Simulation summary

When the (1 1 0) PdCoTiZr surface (space group P4mm, tetragonal) (8.3 Å film) is calculated with r2SCAN, the E$_{vac}$ − E$_{F}$ is 3.84 eV.
When the (10$\bar{1}$0) Ga$_{2}$PdHf$_{6}$ surface (space group P$\bar{6}$2m, hexagonal) (13.5 Å film) is calculated with LDA, the E$_{vac}$ − E$_{F}$ is 3.83 eV.
We ran r²SCAN+SOC on the (10$\bar{1}$0) ScYN$_{2}$ surface (space group R$\bar{3}$m, rhombohedral) (4.8 Å film) and found that its E$_{vac}$ − E$_{F}$ is 3.43 eV.
We ran PBEsol on the (0001) Al$_{2}$HfSc$_{4}$ surface (space group R$\bar{3}$m, rhombohedral) (14.5 Å film) and found that its E$_{vac}$ − E$_{F}$ is 2.90 eV.
When the (1 0 1) BiLa$_{2}$Te surface (space group I4$_{1}$/amd, tetragonal) (11.6 Å film) is calculated with r2SCAN, the E$_{vac}$ − E$_{F}$ is 3.20 eV.
We ran r2SCAN on the (1 0 0) Cu$_{5}$Pd$_{2}$Rh surface (space group I4/mmm, tetragonal) (5.7 Å film) and found that its E$_{vac}$ − E$_{F}$ is 4.87 eV.
We ran BEEF-vdW on the (1 1 0) Ni$_{4}$PdSc$_{5}$ surface (space group P4/mmm, tetragonal) (8.9 Å film) and found that its E$_{vac}$ − E$_{F}$ is 3.62 eV.
When the (010) surface of Hf2RuSi2 (space group C2/m) (8.0 Å film) is calculated with PBEsol, the E$_{vac}$ − E$_{F}$ is 4.41 eV.
We ran r²SCAN+rVV10+SOC on the (110) surface of ScPtAgZn (space group F-43m) (4.5 Å film) and found that its E$_{vac}$ − E$_{F}$ is 3.90 eV.
We ran PBEsol on the (11-20) surface of TiRhZn (space group P-3m1) (4.3 Å film) and found that its E$_{vac}$ − E$_{F}$ is 4.11 eV.
We ran HISS on the (110) surface of TaIrZn2 (space group F-43m) (8.7 Å film) and found that its E$_{vac}$ − E$_{F}$ is 4.64 eV.
When the (1 0 0) Sn$_{2}$CuAu$_{2}$Ni surface (space group Immm, orthorhombic) (7.9 Å film) is calculated with rMGGAC, the E$_{vac}$ − E$_{F}$ is 4.60 eV.